{"formula": "InLaSr2Te4", "sg": "P2/m", "xc": "r²SCAN", "volume [Å3/atom]": 37.3}
{"formula": "WCs2I6", "sg": "Fm-3m", "xc": "GGA-PBEsol", "volume [Å3/atom]": 39.4}